## clean Ru(0001) surface versus an a-SiO2 surface with 4.1 OH groups per nm², initial uptake of tricarbonyl(trimethylenemethane)ruthenium after the inhibitor N,N-dimethylaniline (100 Pa; a layer with a one-molecule gap in each cell wherever it stays), precursor at 10 Pa
transition-state theory on rev-vdW-DF2//r2SCAN+rVV10 (no better than guessing on published processes) results
remark: this method missed its lab check on sticking probabilities; first steps on ideal surfaces, not a film's selectivity; one patch of a glass that a learned potential made; the reference surface relaxed to a lower form; the slab has a lower form; this approach missed its lab check on selectivity; uptake on Ru(0001) may be too high
lg of the substrate-to-substrate uptake rate ratio, Ru(0001) divided by SiO2, T = 150 °C: 8.7